CaGa₂Al₄ in P4₂/mnm was studied in r²SCAN, where its energy of formation equals -0.24 eV/atom.
Mo2CrPd8 in C2/m was studied in r²SCAN, where its energy of formation equals -0.08 eV/atom.
Within r²SCAN, MgZr₄Pd in P4/mmm is found to have an energy of formation of -0.23 eV/atom.
Within r²SCAN, TlWAsO₆ in Ima2 is found to have an energy of formation of -1.71 eV/atom.
Within r²SCAN, Cu2Au7 in P-62m is found to have an energy of formation of 0.01 eV/atom.
ZnIn₂TiO₆ in R3 was studied in r²SCAN, where its energy of formation equals -2.21 eV/atom.
Within r2SCAN+rVV10, Sr₈AuN₂ in C2/m is found to have an energy of formation of -0.42 eV/atom.
Within r²SCAN, BeMnSe₂ in I4̄2d is found to have an energy of formation of -0.91 eV/atom.